Calculated properties

When the (010) PtNi4CuAl4 surface (Amm2) (7.6 Å thick film) is calculated with BEEF-vdW, the calculated band-gap energy is 0.00 eV. When a neutral O vacancy (site 5 of 10) in NbSeO5 (P1) (28-atom cell) is calculated with DFT-HSE06, the calculated largest gap near E_F is 4.204 eV and the calculated electronic gap between occupied and empty levels is 4.204 eV. We ran PET-MAD-S 1.6 (machine-learned potential) on the (110) Zr3Ag5 surface (P4/mmm) (9.4 Å thick film) and found that its surface energy per unit area is 1.27 J/m^2. We ran DFT (LDA) on Ni5Al3 (Cmmm) and found that its average volume per atom is 11.0 Å3/atom. We ran r2SCAN+rVV10 on the Sb_{Sn} defect in SnGe5Si2 (I-4) (1-in-5 replacement) and found that its substitutional energy is 0.83 eV. When CaCu3Si2Ge2O12 (C2/m) is calculated with DFT (LDA) (remark: doubtful), the direction-averaged hole mass m_h (harmonic mean) is 6.074 m₀. We ran DFT-r2SCAN on the V_{Hf}^× defect (site 3 of 3) in Hf5In3 (Cmmm) (simulation box of 32 atoms) and found that its density of states within about 0.4 eV of the Fermi energy is 0.791 states/eV per atom. We ran OFR2 on the In_{i}^× defect in Ir3In7 (Im-3m) (simulation box of 40 atoms) (remark: doubtful) and found that its total magnetization of the cell is 0.499 μ_B and its largest local spin magnetic moment μ_spin is 0.058 μ_B. When the In_{Zn} defect in Sc2Rh4ZnSn (R-3m) (1-in-4 replacement) is calculated with r2SCAN+rVV10, the substitutional energy is -0.07 eV. When CsSrTeF (P4/nmm) is calculated with vdW-DF3-opt2, the calculated band-gap energy is 1.04 eV. We ran revTPSS on YbPd2Si2 (I4/mmm) and found that its density of states within about 0.4 eV of the Fermi energy is 0.520 states/eV per atom. When C substituting for N (site 3 of 4) in Zr4Ti2NbN7 (R-3m) (14.3% C) is calculated with optB86b-vdW, the density of states within about 0.4 eV of the Fermi energy is 0.376 states/eV per atom. When Ni4Cu5 (I4/mmm) is calculated with DFT-PBEsol, the density of states within about 0.4 eV of the Fermi energy is 1.206 states/eV per atom, the spin polarization near E_F is -9.78 % and the largest local spin magnetic moment μ_spin is 0.113 μ_B. When the (001) LaPd4Sn2 surface (P42/mnm) (10.6 Å thick film) is calculated with DFT-r2SCAN, the density of states within about 0.2 eV of the Fermi energy is 0.745 states/eV per atom. When the V_{Ge}^× defect (site 6 of 7) in Ge7Si5 (Pm) (simulation box of 24 atoms) is calculated with DFT-r2SCAN, the average nearest-neighbor outward relaxation at the defect site is -0.053 angstrom and the maximum displacement of a host atom from its unrelaxed position is 0.241 angstrom. We ran DFT-r2SCAN on the (100) surface of Sc3AuO6 (P-1) (9.6 Å film) and found that its electron affinity (EA) is 3.51 eV. When the Ga_{In}^× defect (5-fold site) in Ca2Zn4In3Ga (P-4m2) (simulation box of 30 atoms) is calculated with optPBE-vdW, the density of states within about 0.4 eV of the Fermi energy is 0.371 states/eV per atom. When Sc substituting for Zr (14-fold site) in Zr6FeSb2 (P31m) (1 in 18) is calculated with DFT-HSE06, the density of states within about 0.4 eV of the Fermi energy is 0.626 states/eV per atom. When the (100) CaPt2Ga2 surface (I4/mmm) (4.1 Å thick film) is calculated with MS-B86bl, the workfunction is 3.53 eV. When Am-site Zr in RbAmCO5 (P63/mmc, hexagonal) (16.7% Zr doping) is calculated with HISS, the total magnetization of the cell is 19 μ_B and the largest local spin magnetic moment μ_spin is 3.397 μ_B. When the V_{Ca}^× defect (site 2 of 3) in Ca5In (P4/mmm) (simulation box of 24 atoms) is calculated with HISS, the density of states within about 0.4 eV of the Fermi energy is 0.691 states/eV per atom. When the O_{i}^× defect in FrCu3S2 (P-3m1) (36-atom supercell, referenced to the pure elements) is calculated with DFT-HSE06 (remark: doubtful: it includes the strain energy of another functional's geometry), the E_form is 0.96 eV. We ran DFT-HSE06 on Sr2Ni2SbAsN (P1) and found that its density of states within about 0.4 eV of the Fermi energy is 0.415 states/eV per atom. We ran PET-MAD-S 1.6 (machine-learned potential) on Ba2GaSnAs (P21/m) (remark: without LO-TO splitting) and found that its maximum zone-center phonon frequency (no LO-TO splitting) is 250 cm^-1. When CsRbAu2O2 (Immm) is calculated with optB88-vdW, the G_H is 13.58 GPa, the Hill-averaged Young's modulus is 36.11 GPa, the highest Gamma-point phonon wavenumber of the calculated cell is 510.7 cm^-1, the Voigt-Reuss-Hill Poisson ratio ν_VRH is 0.330, the polycrystalline longitudinal sound velocity is 2.729 km s⁻¹ and the transverse sound velocity v_t of the polycrystalline aggregate is 1.376 km s⁻¹. When the V_{As}^× defect (site 2 of 2) in seligmannite CuPbAsS3 (simulation box of 24 atoms) is calculated with DFT-r2SCAN (remark: doubtful: the moment doesn't fit the electron count, so bands are partly filled on this k-mesh), the total magnetization of the cell is 2.1 μ_B and the largest local spin magnetic moment μ_spin is 0.297 μ_B. When a neutral Ge vacancy (site 1 of 7) in Ge7S2Te5 (Cm) (56-atom cell, from the pure elements) is calculated with DFT-HSE06 (remark: doubtful: it includes the strain energy of another functional's geometry), the E_form is 0.38 eV. When the (10-10) surface of Rb2CdSnCl6 (R-3) (6.6 Å film) is calculated with DFT (LDA) (remark: doubtful: it includes the strain energy of another functional's geometry), the surface energy per unit area is 0.23 J/m^2. When SnGe6Se5Te2 (Imm2) is calculated with DFT-r2SCAN (remark: doubtful: the gap is so narrow that the bands may be inverted), the direction-averaged hole mass m_h (harmonic mean) is 0.109 m₀. When a sheet of HfSTe (P2/m) (4 layers) is calculated with rVV10, the calculated band-gap energy is 0.00 eV. We ran DFT-r2SCAN on ScZrRuCo (F-43m) and found that its average volume per atom is 16.2 Å3/atom. When the (10-10) Y3RhGa3Sn2 surface (P-62m) (18.6 Å thick film) is calculated with optB86b-vdW, the calculated band-gap energy is 0.00 eV.